Calculated properties

When Zn₄CaSr₃O₈ (space group Pm) is calculated with vdW-DF-cx (remark: doubtful: it includes the strain energy of another functional's geometry), the excess enthalpy over a mechanical mixture of Pnma SrZnO₂ and Pnma CaZnO₂ is 12.56 meV per atom.
We ran HSE06 on Zn₂CaSrO₄ (space group Pmn2₁) (remark: doubtful: it includes the strain energy of another functional's geometry) and found that its excess enthalpy over a mechanical mixture of Pnma SrZnO₂ and Pnma CaZnO₂ is 13.00 meV per atom.
We ran r²SCAN on Zn₄Ca₃SrO₈ (space group Pm) and found that its excess enthalpy over a mechanical mixture of Pnma SrZnO₂ and Pnma CaZnO₂ is 11.13 meV per atom.